Simulation summary

HgSbS₃, 2D sheet / GGA-PBE / VBM depth below vacuum: 6.2 eV
Bi2Te2Se, sheet / GGA-PBE / VBM depth below vacuum: 5.5 eV